First-principles data

MgNiO$_{3}$ (100) (Pnma), terminated by 2 O, with Mg beneath by r2SCAN+U => surface energy per unit area 1.75 J/m²
CaSc$_{3}$Rh$_{4}$ (10$\bar{1}$1) (R$\bar{3}$m), terminated by a half-occupied layer of Ca, with Rh beneath by r2SCAN => surface energy per unit area 1.73 J/m²
BiNbO$_{4}$ (111) (C2/c), O-terminated, with O and BiO$_{2}$ beneath by r2SCAN => surface energy per unit area 0.57 J/m²
TaV$_{2}$O$_{6}$ (110) (P4$_{2}$/mnm), terminated by 3 O, with Ta$_{2}$V$_{4}$O$_{6}$ beneath by r2SCAN => surface energy per unit area 0.87 J/m²
Y6MgIn5 (Cmmm), (100) surface, ending in Y6MgIn5 over Y6MgIn5 by r2SCAN => surface energy per unit area 0.99 J/m²
Mg$_{2}$VN$_{3}$ (110) (C2/c), Mg-terminated, with N and Mg beneath by r2SCAN => surface energy per unit area 1.63 J/m²
CdPd$_{3}$O$_{4}$ (110) (Pm$\bar{3}$n), terminated by a half-occupied layer of CdO$_{2}$, with Pd beneath by r2SCAN => surface energy per unit area 1.52 J/m²
wittichenite (BiCu$_{3}$S$_{3}$), (010) facet, CuS-terminated, with Cu beneath by r2SCAN => surface energy per unit area 0.40 J/m²
LaMg$_{11}$Ag (001) (C2/m), terminated by a half-occupied layer of MgAg, with 2 Mg beneath by r2SCAN => surface energy per unit area 0.92 J/m²
MoPt$_{2}$Si$_{3}$ (120) (Pmc2$_{1}$), Si-terminated, with Mo beneath by r2SCAN => surface energy per unit area 1.88 J/m²
C14 TaMn$_{2}$ (10$\bar{1}$0), terminated by a half-occupied layer of Mn, with 2 Mn and 2 Ta beneath by r2SCAN => surface energy per unit area 2.68 J/m²
δ′-Ti2N (I41/amd), (001) surface, ending in Ti over N by r2SCAN => surface energy per unit area 2.06 J/m²
Fe$_{4}$AgAl$_{5}$ (101) (P4/mmm), Fe-terminated, with Al beneath by r2SCAN => surface energy per unit area 1.94 J/m²
SrSn$_{4}$ (001) (Cmcm), terminated by a half-occupied layer of Sn, with Sn and SrSn beneath by r2SCAN => surface energy per unit area 0.50 J/m²
CaPt$_{5}$ (10$\bar{1}$1) (P6/mmm), terminated by a half-occupied layer of Pt, with Pt and CaPt$_{2}$ beneath by r2SCAN => surface energy per unit area 1.80 J/m²
BaTeO$_{3}$ (001) (P2$_{1}$/m), O-terminated, with Te beneath by r2SCAN => surface energy per unit area 0.21 J/m²
SrRh$_{2}$P$_{2}$ (001) (I4/mmm), terminated by a half-occupied layer of Sr, with P beneath by r2SCAN => surface energy per unit area 0.77 J/m²
SrCuSeF (101) (P4/nmm), Se-terminated, with CuF beneath by r2SCAN => surface energy per unit area 0.60 J/m²
Y$_{4}$N$_{2}$Te$_{2}$Se (20$\bar{1}$) (C2/m), terminated by a half-occupied layer of Se, with YTe beneath by r2SCAN => surface energy per unit area 0.57 J/m²
Bi2Te3-type In$_{2}$Te$_{3}$ (10$\bar{1}$4), In-terminated, with Te beneath by r2SCAN+rVV10 => surface energy per unit area 0.54 J/m²
Zr$_{3}$Ga$_{2}$ (100) (P4/mbm), terminated by a half-occupied layer of Zr, with Ga beneath by r2SCAN => surface energy per unit area 1.90 J/m²
K$_{5}$AuP$_{2}$ (0001) (P6$_{3}$/mmc), K-terminated, with P beneath by r2SCAN+rVV10 => surface energy per unit area 0.29 J/m²
Ba2H3Br (P-3m1), (0001) surface, ending in half a plane of Br over Ba by r2SCAN => surface energy per unit area 0.42 J/m²
InGaN$_{2}$ (110) (I$\bar{4}$2d), N-terminated, with InGa beneath by r2SCAN => surface energy per unit area 1.72 J/m²